Simulation summary

According to r²SCAN, Ga3AlPAs3 in P3m1, #156 ((10-10) plane strained biaxially by +2%, remaining dimensions unchanged) has a conduction-band effective mass of 0.08 m0.
At the r2SCAN-L level, ordered Mg0.5Cd0.5Se in Amm2, #38 shows a conduction-band effective mass of 0.19 m0.
According to OFR2, Cu2HgSiS4 in I-42m, #121 has a conduction-band effective mass of 0.14 m0.
At the r²SCAN level, ordered Na0.8Li0.2I in R-3m, #166 ((11-20) biaxial strain, ε = +2%) shows a conduction-band effective mass of 0.29 m0.
According to optB88-vdW, TlNO2 in P3121, #152 ((0001) biaxial strain, ε = -1.2%) has a conduction-band effective mass of 1.08 m0.
According to WC, BaAu2O2 in I41/amd, #141 has a conduction-band effective mass of 0.32 m0.
According to DFT-LDA, PtS2 in P63mc, #186 (at the lattice parameters of PbS2) (remark: doubtful: it relaxed to a cell whose proportions differ from the given one's by over 8%) has a conduction-band effective mass of 0.31 m0.
At the revTPSS level, Mg8TiSi3O16 in Pm shows a conduction-band effective mass of 0.69 m0.
At the GGA-PBEsol level, CaMgTi4O10 in Amm2, #38 (uniaxial ε_[001] = +1%, ε_⊥ = 0) (remark: doubtful) shows a conduction-band effective mass of 1.26 m0.
At the GGA-PBEsol level, Cd3Zn4SSe6 in Cm, #8 (-0.75% [010] uniaxial strain) shows a conduction-band effective mass of 0.08 m0.
According to rev-vdW-DF2, ordered Mo0.75W0.25Te2 in Imm2, #44 (-2.4% [100] uniaxial strain) (remark: doubtful) has a conduction-band effective mass of 0.46 m0.
At the r2SCAN+D4 level, C15H7Cl2N4O2 in P21/c, #14 (P = 1 GPa) shows a conduction-band effective mass of 0.85 m0.